{"compound": "Ba8IrO2 (barium iridium oxide)", "space_group": "C2/m", "method": "r²SCAN+rVV10", "mass density [g cm⁻³]": 4.14, "energy relative to competing phases [meV atom⁻¹]": 54, "cohesion energy [eV atom⁻¹]": 3.90, "DOS(E_F) [per eV per atom]": 0.51}
{"compound": "La2ZnGaC2 (lanthanum zinc gallium carbide)", "space_group": "Cm", "method": "r2SCAN meta-GGA", "mass density [g cm⁻³]": 5.92, "cohesion energy [eV atom⁻¹]": 5.03, "DOS(E_F) [per eV per atom]": 0.529}
{"compound": "Pb6InTe8 (lead indium telluride)", "space_group": "R-3", "method": "r²SCAN+rVV10", "mass density [g cm⁻³]": 7.36, "energy relative to competing phases [meV atom⁻¹]": 172, "cohesion energy [eV atom⁻¹]": 3.04, "DOS(E_F) [per eV per atom]": 0.49}
{"compound": "Zn3Se2S", "space_group": "Cc", "method": "r2SCAN meta-GGA", "mass density [g cm⁻³]": 4.94, "energy relative to competing phases [meV atom⁻¹]": 5, "cohesion energy [eV atom⁻¹]": 2.95}